Simulation summary

ZrO₂ in the tetragonal P42/nmc structure with 1.56% N and 1.56% Cl on the anion sublattice, σ = 0, Zr₃₂O₆₂NCl supercell | r²SCAN+rVV10 | mean qB(Zr): 2.68 e | mean qB(O): -1.35 e | mean qB(N): -1.69 e | mean qB(Cl): -0.70 e